Simulation summary

Calculations on a Ga atom (neighbours O at 1.83, 1.83, 1.87 and 1.90 Å; nearest metal Ga at 2.89 Å; 3.46 Å from the defect) at interstitial H (charge +1; as a hydroxyl; nearest metals Ga at 2.3 Å, Ga at 2.4 Å, Ga at 2.6 Å, Zn at 2.6 Å and Ga at 3.1 Å) in amorphous gallium zinc oxide with an atomic Ga:Zn ratio of 5:1 with r²SCAN ΔSCF (remark: not checked against measurements; a learned potential made the glass; without the cell's charged background, about 0.2 eV higher per unit of positive charge) yield a core-level Ga 2p binding-energy shift (relative to its element's mean in the defect-free film) of 0.63 eV.

Calculations on a Ga atom (with a share of the trapped electrons; neighbours O at 1.89, 1.90 and 1.90 Å; nearest metal Ga at 2.45 Å; 1.54 Å from the defect) at an O vacancy holding one H (charge -1; as H on metal; the missing O was bonded to 3 Ga; nearest metals Ga at 1.5 Å, Ga at 1.7 Å, Ga at 2.0 Å, Ga at 3.1 Å and Ga at 3.3 Å) in amorphous Ga2O3 with r²SCAN ΔSCF (remark: not checked against measurements; a learned potential made the glass; metals trap two of the electrons; without the cell's charged background, about 0.2 eV higher per unit of positive charge) yield a core-level Ga 2p binding-energy shift (relative to its element's mean in the defect-free film) of -0.76 eV.

Calculations on a Ga atom (neighbours O at 1.83, 1.87 and 1.92 Å; H at 1.65 Å; nearest metal Ga at 3.09 Å; 1.62 Å from the defect) at an O vacancy holding one H (charge -1; as H on metal; the missing O was bonded to 2 Ga and 2 Zn; nearest metals Ga at 1.6 Å, Ga at 2.1 Å, Zn at 2.4 Å, Zn at 3.3 Å and Zn at 3.4 Å) in amorphous gallium zinc oxide with an atomic Ga:Zn ratio of 2:1 with r²SCAN ΔSCF (remark: not checked against measurements; a learned potential made the glass; metals trap two of the electrons; includes a lasting rearrangement of the glass; without the cell's charged background, about 0.2 eV higher per unit of positive charge) yield a core-level Ga 2p binding-energy shift (relative to its element's mean in the defect-free film) of -0.05 eV.

Calculations on a Ga atom (bonded to 1 O at 1.87 Å and 3 N at 1.92 to 2.07 Å; 2.7 Å from the defect's centre; 1.6 Å into the GaN from the interface) at an N vacancy with added 2 H (charge +1; 0.3 Å into the amorphous SiO2 from the interface) in a stack of SiO2/GaN(1-100) with r²SCAN ΔSCF on HSE06 geometries (remark: atoms' shifts narrowly missed their lab check; one small model of the interface; atoms move off their sites; a lower structure may be missing) yield a core-level Ga 2p binding-energy shift (relative to the mean line inside the GaN without the defect) of 0.95 eV.

Calculations on a Ga atom (bonded to 4 O at 1.86 to 2.02 Å and 1 F at 1.97 Å; bonded to the added F; 2.4 Å into the amorphous InGaZnO4 from the interface) at an O vacancy with added H and F (charge +2; 2.9 Å into the amorphous InGaZnO4 from the interface) in a stack of a-SiO2-coated a-InGaZnO4 with r²SCAN ΔSCF on HSE06 geometries (remark: atoms' shifts narrowly missed their lab check; one small model of the interface; includes a wider rearrangement of the stack) yield a core-level Ga 2p binding-energy shift (relative to the same atom without the defect) of 0.88 eV.

With HSE06 ΔSCF on r²SCAN geometries, we obtain for a Ga atom (neighbours O at 1.91, 1.93, 1.95 and 2.05 Å; H at 1.59 Å; nearest metal Ga at 3.00 Å; 1.59 Å from the defect) at an O vacancy holding one H (charge -1; as H on metal; the missing O was bonded to 1 In, 1 Ga and 1 Zn; nearest metals Zn at 1.5 Å, Ga at 1.8 Å, In at 2.0 Å, Ga at 2.7 Å and Zn at 3.5 Å) in amorphous In-Ga-Zn oxide (In:Ga:Zn = 2:1:1) (remark: not checked against measurements; a learned potential made the glass; the structure isn't a minimum in HSE06; it may ionize in a larger cell; metals trap two of the electrons, and in HSE06 such forms are almost never as stable as charge +1; without the cell's charged background, about 0.2 eV higher per unit of positive charge) a core-level Ga 2p binding-energy shift (relative to its element's mean in the defect-free film) of -0.70 eV.

Calculations on the gallium–fluorine complex (Ga_Zr–F_O) in baddeleyite (ZrO2) (charge 0, on the O site with 3 Zr at 2.05 to 2.16 Å, atom: Ga with 5 O at 1.91 to 2.06 Å and 1 F at 2.32 Å, part of the defect) with HSE06 ΔSCF on r²SCAN geometries (remark: such values missed their lab check, which had only other elements) yield a core-level Ga 2p binding-energy shift (relative to Ga on Zr's site at charge -1) of 0.41 eV.

With PBEsol ΔSCF on r²SCAN geometries, we obtain for Mg on Ga's site in zinc-blende GaP in F-43m (charge -1, atom: Ga with 4 P at 2.32 to 2.37 Å, 3.9 Å from the defect) (remark: such values missed their lab check, which had only other elements; one k-point can split like atoms by about 0.3 eV) a core-level Ga 2p binding-energy shift (relative to the perfect crystal) of -0.32 eV.